Task: estimate the r2SCAN result for bulk BAs (F-43m) in which Mg substitutes for 3.12% of the B (N_Mg = 1.1×10²¹ cm⁻³) (periodic charge-neutral doping, pristine r2SCAN lattice constants, SOC not included) (remark: not checked against measurements).
Answer: hole Fermi energy measured down from the top of the valence band 0.310 eV and E_C − E_F 1.496 eV

Task: estimate the TASK on r2SCAN geometries result for heavily doped ZnSe (F-43m) with 1.56% substitution of Zn by Li ([Li] = 3.4×10²⁰ cm⁻³) (periodic charge-neutral doping, pristine r2SCAN lattice constants, SOC not included) (remark: not checked against measurements).
Answer: E_VBM − E_F of the pure host at equal hole concentration with a homogeneous compensating background charge 0.092 eV

Q: What does r2SCAN on r2SCAN+rVV10 geometries give for 2H-MoS2 (P63/mmc) with Sb on 1% of the S sites (3.7×10²⁰ cm⁻³) (bulk layered crystal, periodic array of neutral dopants, at the undoped r2SCAN+rVV10 lattice, no spin-orbit coupling) (remark: not checked against measurements)?
A: The E_VBM − E_F of the pure host at equal hole concentration with a homogeneous compensating background charge is 0.240 eV.

Task: estimate the LAK on r2SCAN geometries result for heavily doped GaSb (F-43m) with 3.12% substitution of Sb by Ge ([Ge] = 5.5×10²⁰ cm⁻³) (ordered doping with neutral centers, lattice parameters constrained to undoped r2SCAN+rVV10 values, excluding spin-orbit coupling) (remark: not checked against measurements).
Answer: E_VBM − E_F (pristine host, rigid bands, equal hole concentration) 0.255 eV and N(E_F) of the undoped host with rigid bands at the same hole concentration 3.4e+21 per eV per cm³

Q: What does LAK on r2SCAN geometries give for heavily doped InAs (F-43m) with 3.12% substitution of In by Mn ([Mn] = 5.6×10²⁰ cm⁻³) (ordered doping with neutral centers, lattice parameters constrained to undoped r2SCAN+rVV10 values, excluding spin-orbit coupling) (remark: not checked against measurements)?
A: The E_VBM − E_F (pristine host, rigid bands, equal hole concentration) is 0.176 eV and the N(E_F) of the undoped host with rigid bands at the same hole concentration is 4.9e+21 per eV per cm³.

Q: What does TASK on r2SCAN geometries give for GaAlAs2 in the P-4m2 structure with 6.25% Si occupancy of the As sublattice (1.4×10²¹ cm⁻³) (ordered alloy, neutral dopants in a periodic supercell, undoped r2SCAN lattice parameters, without SOC) (remark: not checked against measurements)?
A: The E_VBM − E_F of the pure host at equal hole concentration with a homogeneous compensating background charge is 0.294 eV.

Task: estimate the r2SCAN result for InAlP2 (space group P-4m2) in which Be replaces 6.25% of the Al atoms (6.8×10²⁰ cm⁻³) (ordered alloy, neutral dopants in a periodic supercell, undoped r2SCAN lattice parameters, without SOC) (remark: not checked against measurements).
Answer: E_VBM − E_F of the pure host at equal hole concentration with a homogeneous compensating background charge 0.211 eV

Task: estimate the TASK on r2SCAN geometries result for bulk GaP (F-43m) in which Be substitutes for 6.25% of the Ga (N_Be = 1.5×10²¹ cm⁻³) (periodic charge-neutral doping, pristine r2SCAN lattice constants, SOC not included) (remark: not checked against measurements).
Answer: E_VBM − E_F of the pure host at equal hole concentration with a homogeneous compensating background charge 0.353 eV

Q: What does r2SCAN give for bulk ZnTe (F-43m) in which Na substitutes for 6.25% of the Zn (N_Na = 1.1×10²¹ cm⁻³) (ordered doping with neutral centers, lattice parameters constrained to undoped r2SCAN+rVV10 values, excluding spin-orbit coupling) (remark: not checked against measurements)?
A: The E_VBM − E_F (pristine host, rigid bands, equal hole concentration) is 0.252 eV and the N(E_F) of the undoped host with rigid bands at the same hole concentration is 7e+21 per eV per cm³.

Task: estimate the HSE06 on r2SCAN geometries result for diamond-structure Ge (Fd-3m) in which Be replaces 1.56% of the atoms (N_Be = 6.8×10²⁰ cm⁻³) (periodically repeated neutral dopants, lattice constants fixed at the undoped r2SCAN values, no SOC, L-point conduction band edge) (remark: not checked against measurements).
Answer: hole Fermi energy measured down from the top of the valence band 0.487 eV and E_C − E_F 1.130 eV

Task: estimate the LAK on r2SCAN geometries result for cubic BN (F-43m) with Be/(Be+B) = 6.25% (5.3×10²¹ cm⁻³) (periodic charge-neutral doping, pristine r2SCAN lattice constants, SOC not included) (remark: not checked against measurements).
Answer: E_VBM − E_F of the pure host at equal hole concentration with a homogeneous compensating background charge 0.511 eV

Q: What does r2SCAN give for GaAlAs2 (P-4m2) with Cd on 12.5% of the Ga sites (1.4×10²¹ cm⁻³) (ordered alloy, periodic array of neutral dopants, at the undoped r2SCAN lattice, no spin-orbit coupling) (remark: not checked against measurements)?
A: The E_VBM − E_F (pristine host, rigid bands, equal hole concentration) is 0.287 eV and the N(E_F) of the undoped host with rigid bands at the same hole concentration is 7.6e+21 per eV per cm³.